DFT results

According to DFT (PBE), ZnSnN₂ [Pca2₁] has a computed band-gap energy of 0.00 eV.